DFT results

crystal; symmetry; method; remark; total magnetic moment per atom [μB/atom]
hexagonal Dy2O3; -; DFT-r2SCAN; 4f moments left out; 0.00
Cr5Se8; C2/m; DFT-r2SCAN; -; 1.08
Ca2GeO4; Fd-3m; DFT-r2SCAN; -; 0.00
CdZnPBr; Pna21; DFT-r2SCAN; -; 0.00
W2NiPt3; Pma2; DFT-r2SCAN; -; 0.00
Ti2VN3; Immm; DFT-r2SCAN; -; 0.00
M-YTaO4; C2/c; DFT-r2SCAN; -; 0.00
ScO(OH); I4/m; r2SCAN+rVV10; -; 0.00
Ti4In2N; I41/amd; DFT-r2SCAN; -; 0.00
AlCrO3; R-3; DFT-HSE06; -; 0.00
TlIn7P8; Fmm2; r2SCAN+rVV10; -; 0.00
Cs2InAlF6; Fm-3m; DFT-r2SCAN; -; 0.00